Computed values

an O vacancy near the interface of amorphous HfO2 on amorphous In2O3, 0.6 Å into the amorphous In2O3 from interface 1, at a site bonded to 1 Hf + 2 In; HSE (remark: one site in one model; this method missed its lab check); Fermi-contact term A_iso for In-115, atom of highest spin density, q = +1 2809.6 MHz
MgZnO2 (Pmc21) with Zr on 12.5% of the Zn sites (2.6×10²¹ cm⁻³), ordered alloy, periodic array of neutral dopants, at the undoped r2SCAN lattice, no spin-orbit coupling; HSE06 on r2SCAN geometries (remark: not checked against measurements); calculated undoped host band gap 3.845 eV
luzonite-type Ga0.75Al0.25As, Pt substitutional on Ga, ordered alloy, chemical potentials referenced to the elemental phases; HSE (remark: a hybrid suits this metal reservoir poorly; not checked against measurements); formation energy (EF = Eg/2) 1.94 eV; favored charge state for the Fermi level at the gap center -1 e; ΔEf(q = +1) with the Fermi energy at the VBM 1.68 eV; ΔEf(q = 0) with the Fermi energy at the VBM 1.97 eV; ΔEf(q = -1) with the Fermi energy at the VBM 2.77 eV; ΔEf(q = -2) with the Fermi energy at the VBM 4.07 eV
cubic tantalum(III) nitride (TaN) (Fm-3m, No. 225), freestanding [110]-oriented nanowire, 0.42 nm in diameter,, wire stoichiometry Ta2N2, 4 atoms in the 1D unit cell; r²SCAN (remark: magnetic here, unlike the bulk, perhaps spuriously; another spin state competes; another spin state is nearly tied, and may conduct very differently); DOS at EF 0.275 states/(eV atom)
V_S–H complex near the a-HfO2/1L-MoS2 interface, d = 1.5 Å from interface 1 into ML MoS2; HSE06+D3(BJ) (remark: one site in one model; the passivant doesn't stay bonded at the defect; a broken-symmetry spin state; its depth differs with its charge; this method missed its lab check); Fermi-contact term A_iso for Mo-95, atom of highest spin density, q = 0 40.7 MHz
F-Si(100)(2×1) with one Si-F bond on each dimer atom, one impact of a neutral 50 eV Ar atom, normally incident, offset 0.1 Å from the centre of the widest interatomic gap at the top, straight-line path 1.89 Å from one Si 1.2 Å below the top and 0.15 Å from a second Si 2.5 Å below the top, Ts = 0 K, depth positive into the host from its highest atom, negative above; r2SCAN molecular dynamics (remark: one trajectory, not a mean); projectile nearest-neighbour distance after 0.8 fs 3.28 Å; projectile nearest-neighbour distance after 5 fs 2.96 Å; projectile nearest-neighbour distance after 9.2 fs 2.76 Å; projectile nearest-neighbour distance after 13.4 fs 2.70 Å; projectile nearest-neighbour distance after 17.6 fs 2.75 Å; projectile nearest-neighbour distance after 21.8 fs 2.33 Å
perovskite CaTiO3 with 2 Ca replaced by Bi and 2 Ti by Sc in a supercell of 8 formula units, one stress-free quasi-random supercell, space group: P1, pseudocubic axes: a ≤ b ≤ c, single domain, temperature: 0 K, strain: fixed; LDA (remark: the same calculation in r2SCAN+rVV10 missed its lab check; the perovskite cell's tilts and polarity may come from its cation order; seems to include a switch that may be irreversible; the cell is polar, so this may be a frozen ferroelectric's response; r2SCAN+rVV10 overestimates undoped CaTiO3's permittivity); εr along b between E = −1 and +1 MV/cm 176; induced dipole moment per unit volume along b at 1 MV/cm (dielectrically stiffer sense) 13.55 μC cm⁻²; energy stored per unit volume in a 1 MV/cm field along the stiffer of the ±b directions 6.19 J/cm³; b-axis polarization induced by a 1 MV/cm field of the softer polarity 17.47 μC cm⁻²; volumetric capacitive energy density at 1 MV cm⁻¹ along b, for the field sign giving the larger induced polarization 8.96 J/cm³
ordered Hf0.5Zr0.5O2 (Pc, No. 7), Sr substitutional on Hf complexed with a F substitutional on O, polar orthorhombic phase, Hf and Zr in alternate (001) planes, charge -1, on the O site with 2 Hf at 2.04 to 2.13 Å and 1 Zr at 2.17 Å, atom: F with 1 Hf at 2.15 Å, 1 Zr at 2.15 Å, 1 Sr at 2.26 Å and 5 O at 2.35 to 2.77 Å, part of the defect; PBEsol ΔSCF on r2SCAN geometries (remark: such values missed their lab check, which had only other elements); F 1s core-level binding energy shift relative to substitutional F on the O site in charge state +1 -0.43 eV
a-In-Zn-O (cation ratio In:Zn = 2:1), O atom (bonded to 3 In and 1 Zn at 1.91 to 2.33 Å), defect-free, melt-quenched sample 6; r2SCAN with semicore states (remark: such values missed their lab check; a learned potential made the glass); ¹⁷O quadrupole coupling constant (C_Q) 2.89 MHz
La-doped m-HfO2 (P21/c, 12.5% cation substitution, charge-compensating vacancies at 3.12% of O sites, dopants sequentially filling neighboring cation planes normal to the polar-phase b axis), Hf28La4O62 supercell, cell shape and volume relaxed to zero stress; r²SCAN; ⟨ε^S⟩, static relative permittivity 20.0; smallest principal static relative permittivity, strain-clamped 17.2; ε2^S (static, ε1^S ≤ ε2^S ≤ ε3^S, principal values) 20.5; ε_max^S (static, largest principal value) 22.2
clean Co(0001), Zn atom (in CH3Zn; bonded to C, and to 3 Co of the surface) of reacted ZnMe2 (split into CH3Zn (on Co) and CH3 (on Co)), adsorbed at a surface density of 1.19 × 10¹⁴ per cm²; RPBE ΔSCF on r2SCAN+rVV10 geometries (remark: its lab check passed, but had no case like this; its calibration, in a metal, may not carry over; other products may be lower); Zn 2p3/2 core-level binding energy (CLBE, Fermi-level reference, aligned to one measured peak) 1021.12 eV
splitting of surface-bound SiCH2CHCH2 into surface-bound CH2CHCH2 and one silicon adatom on the cobalt/silicon-terminated (110) face of CoSi2; harmonic transition-state theory on optB88-vdW//rev-vdW-DF2 (remark: the same calculation in rev-vdW-DF2 missed its lab check on barriers); log10 of the forward rate coefficient in s⁻¹ at 200 °C 4.3; log10 of the forward rate coefficient in s⁻¹ at 300 °C 5.8; log10 of the forward rate coefficient in s⁻¹ at 400 °C 6.8; log10(k_rev/s⁻¹) at 300 °C, per site at unit coverages 6.7
P6₃mc phase of ZnO with 1.39% of its oxygen atoms replaced by iodine (5.9×10²⁰ cm⁻³), periodic dopants in the neutral charge state, lattice vectors of the r2SCAN-relaxed undoped host, spin-orbit effects omitted; r²SCAN (remark: the same calculation in HSE06 missed its lab check); calculated Eg(charged) − Eg(neutral) for the undoped host with as many extra electrons in jellium -0.012 eV; increase in the absorption threshold energy on adding the same number of electrons to the undoped host in jellium 0.947 eV; optical mass of the pristine host at the same free-electron density with compensating jellium 0.395 m_e; bare free-carrier plasmon energy of the impurity-free host with the same number of added electrons in jellium 1.43 eV
Si2N2O (Cmc21), Zn migration by the interstitial mechanism, path: the lowest for long-range travel along one line, charge +2; GGA-PBEsol (remark: not checked against measurements); ΔP_min, lowest principal value of the transition-state elastic dipole tensor less the orientational average of the ground-state one (P > 0 for expansion) 5.0 eV; intermediate principal value of the saddle-point elastic dipole tensor relative to the orientation-averaged ground state (positive = expansive) 8.6 eV; largest eigenvalue of ΔPij = Pij(saddle) − ⟨Pij(ground state)⟩ averaged over orientations (positive for lattice expansion) 15.0 eV
hydroxyl-terminated α-Al2O3(0001) at a bridging OH coverage of 15.3 nm⁻², C atom (in C4H10O2Si; bonded to 3 H and C; one of 2 alike) of the adsorbed product of the step O-H* + O-Si(OEt)3* → (O)2Si(OEt)2* + EtOH (earlier: Si(OEt)4 binds at O-H and loses OEt as EtOH), adsorbed at a surface density of 0.73 × 10¹⁴ per cm²; PBEsol ΔSCF on r2SCAN+rVV10 geometries (remark: not checked against measurements; the product may have lower forms); core-level C 1s binding-energy shift relative to C bonded to 3 H and C in gaseous Si(OEt)4 -1.03 eV
isolated Os adatom on Ru(0001); transition-state theory on PBEsol with r2SCAN+rVV10's prefactor (remark: the same calculation in r2SCAN+rVV10 missed its lab check on barriers); single-path hopping rate in the most favorable direction at 25 °C 8.7 s⁻¹; single-path hopping rate in the most favorable direction at 100 °C 1900 s⁻¹; single-path hopping rate in the most favorable direction at 250 °C 850000 s⁻¹; single-path hopping rate in the most favorable direction at 400 °C 2.5e+07 s⁻¹
amorphous In-Zn oxide (In:Zn = 1:5), Zn atom (neighbours O at 1.93, 1.94 and 2.02 Å; H at 1.69 Å; nearest metal Zn at 2.70 Å; 1.69 Å from the defect) at an O vacancy holding one H (charge +1; as H on metal; the missing O was bonded to 1 In and 3 Zn; nearest metals Zn at 2.0 Å, Zn at 2.2 Å, In at 2.6 Å, Zn at 2.7 Å and Zn at 3.2 Å); HSE06 on r2SCAN geometries (remark: such values missed their lab check; a learned potential made the glass); ⁶⁷Zn NMR quadrupolar coupling parameter C_Q 12.7 MHz; EFG tensor asymmetry 0.54
alpha-quartz germanium(IV) oxide, H interstitial defect complexed with an Al substitutional on Ge, charge +1, spin 1/2, about C1 symmetry, nucleus: O with 1 Al at 1.82 Å and 1 Ge at 1.83 Å, with the most spin; PBEsol on HSE06 geometries (remark: HSE06, which gave the structure, may spread the hole too far); a_iso(¹⁷O) -19.2 MHz; axial component of the ¹⁷O hyperfine tensor, (A∥ − A_iso)/2 -76.1 MHz; ¹⁷O quadrupole coupling constant -5.74 MHz; ∫(ρ↑ − ρ↓) dV over the atom's Voronoi cell 0.515 electrons
one He atom on unsupported pristine monolayer MoTe2 in the 1H phase, activated complex for permeation; HSE06-D3(BJ) on r2SCAN+rVV10 geometries; magnitude of the strongest oppositely oriented atomic moment, PAW-sphere integration 0.86 Bohr magnetons; maximum local moment magnitude, PAW-sphere integrated 0.86 Bohr magnetons; calculated zone-center energy gap in a periodic sheet of 63 atoms 1.22 eV
Si2H6* → 2 SiH3* on Si-terminated NiSi2(111) with 5.2 CH2CHCH2/nm² preadsorbed, slab area 1.15 × 10⁻¹⁴ cm² per cell; rev-vdW-DF2 (remark: not checked against measurements; the surface itself rearranges; the layer rearranges into a lower form than its reference; the layer has a lower arrangement that the search missed; the search may have missed a lower arrangement of the layer); reaction energy for separately adsorbed reactants and products 0.00 eV
N vacancy near the interface of SiO2 on polar GaN surfaces, interface 2: N-polar GaN(000-1) against SiO2, site 3.2 Å into GaN with 4 Ga neighbours; HSE (remark: one site in one model; a metastable level; not converged with the cell's size; this method missed its lab check); (+2/+1) charge transition level above the a-SiO2 VBM 1.86 eV; Ec − E(+2/+1), amorphous SiO2 5.61 eV
a shorted capacitor of polar (Pca21) Hf0.5Zr0.5O2 (001) between W(110) electrodes, 8 cation planes thick, ordered alloy, bcc W strained to fit the film, abrupt single-domain model, polarization counted from cubic fluorite, with Ti in place of the metal of the electrode's first plane at its top interface; r2SCAN+rVV10 (remark: not checked against measurements; a band edge is near the Fermi level in r2SCAN+rVV10, so carriers may spill into the film; electrons in the film probably pin an interface's barrier; such voltages were far off in lab checks, mostly with the wrong sign); built-in potential difference at zero D field (electron SBH, top minus bottom) -1.01 V
5-atom Al cluster on TiN(111) terminated by a complete F layer at the positions of the next N layer, lowest-energy geometry found, no chemical reaction with the support; RPBE (remark: the same calculation in r2SCAN+rVV10 missed its lab check; the intact adatom is only metastable; a larger cell may hold a lower, longer shape; rests on an intact structure that is metastable against reacting with the surface; an idealized termination); energy gain per atom on clustering of isolated adatoms (positive if clustering is favourable) 0.68 eV; reaction energy for cluster(N) → cluster(N−1) + isolated adatom, all adsorbed 1.44 eV
α-cristobalite SiO2(101) with 2.4 OSiMe3 and 2.4 OH per nm², C atom (in a molecule with no bond to the surface; bonded to 3 H and C; 2.2 Å above the adsorbate-free surface's top heavy atom) of intact adsorbed Hf(MeCp)2Me(OMe), coverage 0.61 per nm²; r2SCAN ΔSCF on r2SCAN+rVV10 geometries (remark: not checked against measurements; one of several forms of this termination); core-level C 1s binding-energy shift (relative to C bonded to 3 H and C in gaseous Hf(MeCp)2Me(OMe)) -0.77 eV; initial-state part of the C 1s shift (relative to C bonded to 3 H and C in gaseous Hf(MeCp)2Me(OMe)) -0.11 eV; final-state (screening) part of the C 1s shift (relative to C bonded to 3 H and C in gaseous Hf(MeCp)2Me(OMe)) -0.66 eV
O-vacancy defect near the interface between Al2SiO5 and GaN(0001), 2.4 Å into the amorphous Al2SiO5 from interface 1, the Ga face, (0001), of GaN against Al2SiO5, total charge +1, reaction: among the atoms of Si-H-Si, a step that breaks O-Al, O-Si, O-Al and Si-H and forms O-H, Al-O and Si-Si; r2SCAN + transition-state theory with a kT/h prefactor (remark: one path at one site in one model; a more direct path may be much lower; not checked against measurements); decadic logarithm of the forward rate constant in 1/s, corrected for zero-point energy, at 125 °C -21.2; decadic logarithm of the forward rate constant in 1/s, corrected for zero-point energy, at 400 °C -7.0
the reaction SiH3Cl* → SiH3* + Cl* on Ru/Si-terminated CsCl-type RuSi(110) precovered with 3.1 PF3 per nm², 0.97 nm² cell; optB88-vdW//rev-vdW-DF2 (remark: the same calculation in rev-vdW-DF2 missed its lab check on clean surfaces' barriers; it may split as it lands; the barrier may be too high, as the path starts above the reactants' lowest state); forward barrier Ea,fwd, referenced to the adsorbed reactant 0.66 eV
gaseous Ru(NH2)(hfac)(CO)2, name: amidodicarbonyl(hexafluoroacetylacetonato)ruthenium; r2SCAN-D4//ωB97X-D3(BJ) (remark: not checked against measurements); vertical ionization energy 8.39 eV; adiabatic ionisation potential (AIP) 7.94 eV; electron affinity at the fixed neutral geometry 1.53 eV; adiabatic electron affinity (EA_a) 2.04 eV; vertical electron detachment energy of the anion 3.20 eV
aqueous [Fe(C2H7O7P2)(H2O)5]⁺ ion, octahedral, quintet, ligand bound by 1 phosphoryl O, protonated at alcohol O and phosphoryl O ×3; ligand, in any protonation state: 1-hydroxyethane-1,1-diphosphonate; B3LYP-D4/C-PCM with no outer waters; d(O–H) of the most positively charged hydrogen 0.974 Å; vibrational ZPE 637.2 kJ/mol; iron coordination number (CN) 6
the reaction AlCpI* → AlI* + (Cp)* on Al-terminated NiAl(100); harmonic transition-state theory on rev-vdW-DF2 (remark: this method missed its lab check on barriers; the barrier may be far too high, as the path may not begin at the reactant's lowest pose; further bonds break past the saddle); log10(k_rev/s⁻¹) at 300 °C, per site at unit coverages 1.4
amorphous InGaZnO_x (In/Ga/Zn molar ratio 2/1/1), O atom (bonded to 2 In and 1 Ga; 2.97 Å from the defect) at an O vacancy (charge 0; the missing O was bonded to 1 In and 2 Ga; nearest metals In at 1.6 Å, Ga at 1.7 Å, Ga at 2.2 Å, Zn at 3.4 Å and Zn at 3.5 Å); HSE06 on r2SCAN geometries (remark: such values missed their lab check; a learned potential made the glass); ¹⁷O quadrupole coupling constant (C_Q) 5.21 MHz
amorphous In-Ga-Zn oxide (In:Ga:Zn = 1:1:2), O atom (neighbours Zn at 2.04 Å (which has 5 O), Zn at 2.06 Å (4 O), In at 2.08 Å (4 O), In at 2.33 Å (6 O); 2.31 Å from the defect) at an O vacancy with one H 4.3 Å away (charge 0; as H on metal; the missing O was bonded to 2 In and 2 Zn; the metals nearest to the vacant site are Zn at 1.9 Å, In at 2.1 Å, Zn at 2.2 Å, Zn at 2.6 Å and Zn at 3.2 Å); r²SCAN (remark: not checked against measurements; a learned potential made the glass; it may ionize in a larger cell; this form is never the stable one in HSE06); isotropic ¹⁷O hyperfine constant a_iso -39.7 MHz; ¹⁷O hyperfine tensor eigenvalue closest to zero -29.4 MHz; oxygen-17 principal hyperfine parameter A of intermediate magnitude -29.9 MHz; ¹⁷O hyperfine coupling Azz (largest-magnitude principal value) -59.9 MHz
manganese-doped InP (F-43m) with a dopant concentration of 6.1×10²⁰ atoms/cm³ (3.12% of the indium replaced), neutral dopant array, unrelaxed cell (undoped r2SCAN+rVV10 lattice), site symmetry -43m, SOC off; LAK on r2SCAN geometries (remark: not checked against measurements); energy difference between the valence band edge and the Fermi level (Ev − EF) 0.035 eV; distance of the Fermi level below the bottom of the conduction band 1.606 eV